Calculated properties

We ran MACE-MPA-0 (machine-learned potential) on TaW2Sn (Ama2) and found that its modulus of rigidity (Hill average) is 87.00 GPa, its VRH-averaged elastic modulus E is 236.5 GPa, its maximum phonon frequency at Γ (simulation cell) is 182.3 cm-1, its ΔH$_{mix}$ relative to W$_3$Sn (Pm$\bar{3}$n) and Ta$_3$Sn (Pm$\bar{3}$n) is -63.81 meV/atom, its Poisson's ratio (Hill) is 0.359 and its isotropic aggregate V$_P$ is 4.966 km/s.
When a P-for-N substitution in antiperovskite Sr$_3$NBi (1 of 7 replaced) is calculated with DFT (PBEsol), the ΔE$_{sub}$ is 0.25 eV.